A film, in (0001) orientation, of Fe2Co3 (≈8-Å-thick layer, film plane {111} in the underlying cubic frame, outermost Co exchanged for Ni) was studied in HSE06 hybrid DFT (remark: doubtful: the result may owe much to the strain of another method's geometry), where its work function equals 4.1 eV. Within DFT (PBEsol), the VRh2Pt (100) surface in Ama2, #40 (film 6.5 angstroms in thickness) is found to have a work function of 5.3 eV. the MgZnIn (11-20) surface in P-6m2, #187 (film 13.9 angstroms in thickness) was studied in rVV10, where its work function equals 4.2 eV. the Hf2CN (001) surface in I4_1/amd, #141 (film 9.1 angstroms in thickness) was studied in HSE06 hybrid DFT (remark: doubtful), where its work function equals 2.7 eV. the RhAuCuZn (110) surface in F-43m, #216 (film 8.5 angstroms in thickness) was studied in HSE12s (remark: doubtful), where its work function equals 4.7 eV. Within BEEF-vdW, a film, in (101) orientation, of BaMgAu (thickness: approx. 12 Å, indexing: ordered cell, substitution: Ge for outermost Au) is found to have a work function of 3.6 eV. the LuVO3 perovskite (100) surface (film 8.3 angstroms in thickness) was studied in DFT (PBEsol), where its work function equals 3.5 eV. Within r2SCAN meta-GGA, the MoFe4 (101) surface in I4/m, #87 (film 7.9 angstroms in thickness) (remark: doubtful) is found to have a work function of 4.2 eV.